First-principles data

With Slack's formula on r2SCAN's elastic constants, we obtain for tetragonal ordered HgSn₀.₅Si₀.₅As₂ in I-4 a lattice thermal conductivity at 300 K by Slack's formula of 3.33 W/(m K).